Simulation summary

| crystal | space group | case | theory | result |
|---|---|---|---|---|
| wurtzite GaN | - | Zn–B complex (Zn_Ga–B_Ga), charge -1, C1 symmetry, local vibrational mode: the highest of 8 | DFT (r2SCAN) | Δω_harm (¹¹B→¹⁰B at defect B) 20.3 cm-1; harmonic ¹⁴N → ¹⁵N isotope shift for an N atom 1.60 Å from the defect B atom -3.3 cm-1 |
| diamond cubic Si | Fd-3m | interstitial N next to interstitial N, charge 0, C2h symmetry, local vibrational mode: the highest of 8, shared by the defect's N and N | DFT (r2SCAN) | ¹⁴N → ¹⁵N isotope shift of the harmonic frequency with both defect N atoms substituted -32.5 cm-1 |